vacuum-separated Hf₀.₅Zr₀.₅O₂ (001) slab containing 6 cation planes and constructed from the tetragonal structure (space group P42/nmc), orientation referred to a 3.6 Å × 3.6 Å × 5.2 Å cell, cation planes alternately Hf and Zr, 1 surface O replaced 1:1 with NH per 26 Å² on each face
functional: r2SCAN+rVV10
remark: not checked against measurements
cation layer 1–2 spacing (surface layer = 1, avg. of both sides): 2.604 Å
cation layer 2–3 spacing (surface layer = 1, avg. of both sides): 2.609 Å
cation layer 3–4 spacing (surface layer = 1, avg. of both sides): 2.603 Å

vacuum-separated HfO₂ (101) slab containing 5 cation planes and constructed from the tetragonal structure (space group P42/nmc), Miller indices referred to a 3.6 × 3.6 × 5.2 Å cell, NH substituted for O, 2 per 45 Å² surface cell on each side
functional: r2SCAN+rVV10
remark: not checked against measurements; it may have no barrier to the lower form; only metastable
cation layer 1–2 spacing (surface layer = 1, avg. of both sides): 2.893 Å
cation layer 2–3 spacing (surface layer = 1, avg. of both sides): 2.926 Å

free-standing (001) slab of monoclinic (P21/c) ZrO₂ with 6 cation layers, 3 H₂O adsorbed on each surface per 27 Å² cell
functional: r2SCAN+rVV10
remark: not checked against measurements; some molecules are loosely bound and turn easily; sensitive to the arrangement of H
d_1,2 (cation layers numbered from the higher-E_vac surface): 2.636 Å
d_2,3 (cation layers numbered from the higher-E_vac surface): 2.612 Å
d_3,4 (cation layers numbered from the higher-E_vac surface): 2.609 Å
d_4,5 (cation layers numbered from the higher-E_vac surface): 2.589 Å
d_5,6 (cation layers numbered from the higher-E_vac surface): 2.575 Å